[PET-OMat-S (machine-learned potential)] tungsten diarsenide (WAs2) (space group Cmc2_1), (110) facet, 12.6 Å slab: surface energy = 1.5 J/m2